DFT-PBEsol run on orthorhombic Mn2Co2Ni2Au2N (Fmmm) finished: ρ = 11.93 g/cm³, average nearest-neighbor distance = 2.075 Å, unit-cell edge length a = 7.389 Å, cell parameter along the b axis = 7.439 Å, c = 7.626 Å, mean Ni NN distance = 1.958 Å
hybrid DFT (HSE06) run on monoclinic Al4InGaP4As2 (Cm) finished: ρ = 3.556 g/cm³, average nearest-neighbor distance = 2.391 Å, unit-cell edge length a = 20.60 Å, cell parameter along the b axis = 3.964 Å, c = 6.867 Å, cell angle beta (conventional cell) = 109.4 °
DFT (r2SCAN) run on monoclinic NiAg2Cu2Ir2 (Cm) finished: ρ = 13.54 g/cm³, average nearest-neighbor distance = 2.592 Å, unit-cell edge length a = 8.279 Å, cell parameter along the b axis = 3.923 Å, c = 6.074 Å, cell angle beta (conventional cell) = 102.2 °
DFT (r2SCAN) run on monoclinic Be2Si2As3P (Pm) finished: ρ = 3.702 g/cm³, average nearest-neighbor distance = 2.241 Å, unit-cell edge length a = 5.279 Å, cell parameter along the b axis = 3.749 Å, c = 7.478 Å, cell angle beta (conventional cell) = 90.02 °
DFT (r2SCAN) run on Cu4Sn3Pb5 (P-43m) finished: ρ = 9.460 g/cm³, average nearest-neighbor distance = 2.839 Å, unit-cell edge length a = 6.611 Å, mean Sn–neighbor distance (4 nearest neighbors) = 2.839 Å, mean Pb–neighbor distance (4 nearest neighbors) = 2.878 Å
DFT-PBEsol run on tetragonal IrFe4Ru4 (I4/mmm) finished: ρ = 12.39 g/cm³, average nearest-neighbor distance = 2.573 Å, unit-cell edge length a = 7.781 Å, c = 3.631 Å, mean Ru–neighbor distance (12 nearest neighbors) = 2.588 Å, mean Fe–neighbor distance (12 nearest neighbors) = 2.582 Å
DFT (r2SCAN) run on Ba2SrAlO (P4/mmm) finished: ρ = 4.332 g/cm³, average nearest-neighbor distance = 2.874 Å, c = 5.088 Å, mean Sr–neighbor distance (2 nearest neighbors) = 2.544 Å
DFT (r2SCAN) run on monoclinic Y4Si5Ge (C2/m) finished: ρ = 4.656 g/cm³, average nearest-neighbor distance = 2.686 Å, unit-cell edge length a = 7.243 Å, cell parameter along the b axis = 8.447 Å, c = 7.235 Å, cell angle beta (conventional cell) = 113.6 °
hybrid DFT (HSE06) run on monoclinic Ba4SnGeO8 (Pm) finished: ρ = 5.505 g/cm³, average nearest-neighbor distance = 2.059 Å, unit-cell edge length a = 5.896 Å, cell parameter along the b axis = 8.296 Å, c = 6.019 Å, cell angle beta (conventional cell) = 117.1 °
DFT (r2SCAN) run on monoclinic Sr4Mg2Bi3P (Cm) finished: ρ = 5.196 g/cm³, average nearest-neighbor distance = 2.976 Å, unit-cell edge length a = 17.54 Å, cell parameter along the b axis = 4.689 Å, c = 8.214 Å, cell angle beta (conventional cell) = 90.81 °
DFT (r2SCAN) run on hexagonal KMo3Te3 (P6_3/m) finished: ρ = 6.149 g/cm³, average nearest-neighbor distance = 2.865 Å, c = 4.601 Å, mean K–neighbor distance (12 nearest neighbors) = 3.839 Å [expt.: a = 9.6, c = 4.6 Å]
DFT (r2SCAN) run on monoclinic Cs8AgAu3Bi4 (C2/m) finished: ρ = 6.058 g/cm³, average nearest-neighbor distance = 3.220 Å, unit-cell edge length a = 16.78 Å, cell parameter along the b axis = 11.90 Å, c = 8.158 Å, cell angle beta (conventional cell) = 119.1 °
hybrid DFT (HSE06) run on Pb2AlBiO6 (Fm-3m) finished: ρ = 9.775 g/cm³, average nearest-neighbor distance = 2.114 Å, unit-cell edge length a = 7.975 Å, mean Pb–neighbor distance (12 nearest neighbors) = 2.820 Å
DFT-PBEsol run on tetragonal Cs2UI4Br2 (I4/mmm) finished: ρ = 5.069 g/cm³, average nearest-neighbor distance = 3.134 Å, unit-cell edge length a = 8.304 Å, c = 11.13 Å, mean Br NN distance = 2.719 Å, mean I NN distance = 2.990 Å
DFT (r2SCAN) run on orthorhombic Y3AuZn2Al2Ga (Amm2) finished: ρ = 6.567 g/cm³, average nearest-neighbor distance = 2.786 Å, unit-cell edge length a = 4.262 Å, cell parameter along the b axis = 12.12 Å, c = 7.033 Å, mean Al–neighbor distance (12 nearest neighbors) = 3.040 Å
DFT (r2SCAN) run on tetragonal TaNbTe8 (P422) finished: ρ = 7.098 g/cm³, average nearest-neighbor distance = 2.893 Å, unit-cell edge length a = 6.612 Å, c = 6.928 Å, mean Ta–neighbor distance (8 nearest neighbors) = 2.893 Å, mean Nb–neighbor distance (8 nearest neighbors) = 2.897 Å